bare Cu(111) surface, ordered monolayer of the phosphonic acid C8H19O3P (R-PO(OH)2 → RPO3* + H2, R = octyl), 5.21 molecules/nm², 2 per cell by rev-vdW-DF2 (remark: this kind of calculation missed its lab check; such tilts were far too large; includes a rearrangement of the surface) -> mean tilt of the tails from the surface normal 26 degrees
bare rutile TiO2(110), ordered monolayer of the phosphonic acid C12H27O3P (R-PO(OH)2 → RPO3H* + H*, R = dodecyl, H* on a surface anion), 3.49 molecules/nm², 2 per cell by rev-vdW-DF2 (remark: this kind of calculation missed its lab check; sensitive to the slab's thickness; such tilts were far too large; protons moved, so the layer isn't quite the equation's product) -> mean tilt of the tails from the surface normal 52 degrees
bare α-Al2O3(0001), ordered monolayer of the phosphonic acid C12H24F3O3P (R-PO(OH)2 → RPO3H* + H*, R = 12,12,12-trifluorododecyl, H* on a surface anion), 3.41 molecules per nm², 2 per cell by rev-vdW-DF2 (remark: this kind of calculation missed its lab check; such tilts were far too large; protons moved, so the layer isn't quite the equation's product; includes a rearrangement of the surface) -> mean tilt of the tails from the surface normal 52 degrees